SrCa₃Pt₂Pd in R3m / vdW-DF-C09 / volume per atom 23.8 A^3/atom
Ga₄P₂AsSb in P222₁, Te_As center, 1 in 4 / TM (remark: doubtful: it includes the strain energy of another functional's geometry) / ΔE_sub 1.01 eV
NiPdCuSn in F-43m / DFT-PBEsol / volume per atom 14.1 A^3/atom
Cd₃Al₂GaAs₃Se₃ in Cm / DFT-PBEsol / hole effective mass (harmonic mean over directions) 0.153 m_e / Hill-averaged shear modulus GH 26.44 GPa / Young's modulus (Voigt–Reuss–Hill average) 69.27 GPa / maximum zone-centre phonon frequency ω_max of the modelled cell 336.6 cm-1 / ΔH_mix relative to CdAlAsSe (R3m) and CdGaAsSe (R3m) 1.047 meV/atom / Hill-averaged Poisson ratio 0.310
6R-tantalum(IV) sulfide, Cu_Ta center (site 1 of 2), 1 in 8 / DFT-r2SCAN (remark: doubtful: it includes the strain energy of another functional's geometry) / ΔE_sub 3.44 eV
ordered Ta₀.₆Nb₀.₄N in P6̄m2, neutral Nᵢ center, 40-atom cell / mBEEF / density of states within about 0.4 eV of the Fermi energy 0.118 states/eV per atom
CaLaGaS₄ in P2₁/m / WC (remark: doubtful: it includes the strain energy of another functional's geometry) / enthalpy of formation -1.67 eV per atom
Y3ScIn4N8 in Cm, neutral N vacancy (next to 4 In and 2 Y), 32-atom cell, from the pure elements / DFT-r2SCAN / defect formation enthalpy ΔHf 2.36 eV